r2SCAN predicts that LaNi$_{2}$ intermetallic (I4$_{1}$/amd) has a shear modulus G of 22.3 GPa, a modulus of elasticity of 61.9 GPa, a Poisson's ratio σ of 0.39, a ρ of 7.46 g/cc, a bulk modulus B of 90.3 GPa and a Ranganathan–Ostoja-Starzewski anisotropy index of 0.26.

r2SCAN predicts that ordered Sr$_{0.5}$Ca$_{0.5}$CuF$_{4}$ (I$\bar{4}$) has a shear modulus G of 27.8 GPa, a modulus of elasticity of 74.2 GPa, a Poisson's ratio σ of 0.34, a ρ of 4.17 g/cc, a bulk modulus B of 67.8 GPa and a Ranganathan–Ostoja-Starzewski anisotropy index of 1.1.

r²SCAN+rVV10 gives the yttrium bismuth telluride YBiTe (I4/mmm) a shear modulus G of 34.3 GPa, a modulus of elasticity of 87.0 GPa, a Poisson's ratio σ of 0.27, a ρ of 7.95 g/cc, a bulk modulus B of 62.1 GPa and a Ranganathan–Ostoja-Starzewski anisotropy index of 1.1.

r2SCAN gives the calcium silver fluoride CaAgF$_{3}$ (Pnma) a shear modulus G of 20.2 GPa, a modulus of elasticity of 55.2 GPa, a Poisson's ratio σ of 0.37, a ρ of 4.52 g/cc, a bulk modulus B of 68.4 GPa and a Ranganathan–Ostoja-Starzewski anisotropy index of 0.59.